DFT results

BEEF-vdW predicts that the (100) facet of LaZnRhGe₂ (I4̄m2) (4.2 Å film) (remark: doubtful: it includes the strain energy of another functional's geometry) has a surface formation energy of 1.10 J/m2.
HSE06 gives the neutral point defect V_Se in Cd₃Zn₃S₄Se₂ (P4̄m2) (24-atom cell) a calculated largest gap near E_F of 1.948 eV and a calculated energy separation between the highest filled and lowest empty states of 1.948 eV.